{"formula": "tetragonal Ca₂CoGa₄Ge₂", "sg": "I4/mmm, #139", "xc": "r²SCAN", "remark": "metallic, and in good metals electrons carry most of the heat", "bulk modulus divided by modulus of rigidity": 1.74, "compressional wave velocity [km s⁻¹]": 4.77, "transverse sound velocity [km s⁻¹]": 2.73, "mean sound velocity vm [km s⁻¹]": 3.03, "θD [K]": 338, "κ_min [W/m-K]": 0.80}
{"formula": "ZnTiV(PO4)3", "sg": "Cc", "xc": "r2SCAN+U", "bulk modulus divided by modulus of rigidity": 2.80, "compressional wave velocity [km s⁻¹]": 7.93, "transverse sound velocity [km s⁻¹]": 3.90, "mean sound velocity vm [km s⁻¹]": 4.38, "θD [K]": 568, "κ_min [W/m-K]": 1.7}
{"formula": "monoclinic potassium tetrafluoroargentate(II) (K₂AgF₄)", "sg": "P2₁/c, #14", "xc": "r²SCAN", "bulk modulus divided by modulus of rigidity": 2.38, "compressional wave velocity [km s⁻¹]": 3.88, "transverse sound velocity [km s⁻¹]": 2.01, "mean sound velocity vm [km s⁻¹]": 2.26, "θD [K]": 260, "κ_min [W/m-K]": 0.66}
{"formula": "La5FeRe3O16", "sg": "P-1", "xc": "r2SCAN+U", "bulk modulus divided by modulus of rigidity": 2.49, "compressional wave velocity [km s⁻¹]": 5.35, "transverse sound velocity [km s⁻¹]": 2.74, "mean sound velocity vm [km s⁻¹]": 3.07, "θD [K]": 388, "κ_min [W/m-K]": 1.1}
{"formula": "orthorhombic BaLaCuTe₂Se", "sg": "Cmcm, #63", "xc": "r2SCAN+rVV10", "bulk modulus divided by modulus of rigidity": 1.74, "compressional wave velocity [km s⁻¹]": 3.59, "transverse sound velocity [km s⁻¹]": 2.04, "mean sound velocity vm [km s⁻¹]": 2.27, "θD [K]": 216, "κ_min [W/m-K]": 0.44}
{"formula": "SrRh12B6", "sg": "R-3m", "xc": "r²SCAN", "remark": "metallic, and in good metals electrons carry most of the heat", "bulk modulus divided by modulus of rigidity": 2.58, "compressional wave velocity [km s⁻¹]": 5.94, "transverse sound velocity [km s⁻¹]": 3.00, "mean sound velocity vm [km s⁻¹]": 3.37, "θD [K]": 430, "κ_min [W/m-K]": 1.2}
{"formula": "Sr2ZnSnN", "sg": "P21/m", "xc": "r2SCAN+rVV10", "remark": "metallic, and in good metals electrons carry most of the heat", "bulk modulus divided by modulus of rigidity": 1.79, "compressional wave velocity [km s⁻¹]": 4.12, "transverse sound velocity [km s⁻¹]": 2.33, "mean sound velocity vm [km s⁻¹]": 2.59, "θD [K]": 263, "κ_min [W/m-K]": 0.57}
{"formula": "orthorhombic SrTeSe₃", "sg": "Pnma, #62", "xc": "r2SCAN+rVV10", "bulk modulus divided by modulus of rigidity": 1.95, "compressional wave velocity [km s⁻¹]": 3.90, "transverse sound velocity [km s⁻¹]": 2.15, "mean sound velocity vm [km s⁻¹]": 2.40, "θD [K]": 238, "κ_min [W/m-K]": 0.51}